Calculated properties

Task: estimate the r²SCAN result for orthorhombic Co2 Ge2 Ti1 Zr1 [Pmn2₁, orthorhombic].
Answer: average distance from Ti to its 16 nearest neighbors 2.976 Å

Q: What does r²SCAN give for orthorhombic Co6 P6 Ti1 Zr2 [Fmmm, orthorhombic]?
A: The average distance from Ti to its 16 nearest neighbors is 2.877 Å.